DFT results

DFT-r2SCAN gives RhPdCd2H2 (space group P4/mmm, tetragonal) a shear modulus G of 33 GPa and a Young's modulus E of 90 GPa.
DFT-r2SCAN predicts that NaMgH2 (space group P4/mmm, tetragonal) has a maximum local magnetic moment of 0.02 μ_B, a saturation magnetisation μ_0M_s of 0.07 T, an abs((N_↑ − N_↓)/(N_↑ + N_↓)) at EF of 1 % and an energy change from FM to the most stable non-FM ordering of 4 meV per magnetic atom.
G0W0 with spin-orbit coupling gives NaHfON (space group R3m) a theoretical E_gap of 5.2 eV.
DFT-HSE06 predicts that BN (space group Imm2, orthorhombic) has a theoretical E_gap of 2.9 eV. In the lab, BN (hexagonal (α-BN), P63/mmc) shows a band gap of 6.0 eV (approximate).
PBEsol, Reuss's bound at 300 K gives LiScS2 (space group R-3m, rhombohedral) a Reuss-averaged bulk modulus at 300 K (PBEsol) of 53 GPa.
r2SCAN+rVV10 predicts that BeInAsTe (space group Pmn21, orthorhombic) has a mean atomic volume of 25 Å³ per atom.
an optimally tuned hybrid (PBE-based, with a spin-orbit correction) gives double perovskite Sr2AlNbO6 a theoretical Eg^dir − Eg (optimally tuned hybrid) of 0.00 eV.
HSE06+D3 predicts that ZnAl2Te4 (space group Fd-3m, cubic) has an enthalpy of formation of -0.5 eV per atom.